Calculated properties

[r²SCAN] amorphous Ga-Zn oxide (Ga:Zn = 5:1), Ga atom (bonded to 4 O; 3.53 Å from the defect) at an O vacancy (charge +2; the missing O was bonded to 2 Ga and 1 Zn; nearest metals Ga at 1.8 Å, Zn at 2.4 Å, Ga at 2.5 Å, Ga at 3.2 Å and Ga at 3.5 Å) (remark: such values missed their lab check; a learned potential made the glass): C_Q(⁷¹Ga) = 11.3 MHz, electric-field-gradient (EFG) asymmetry η = 0.89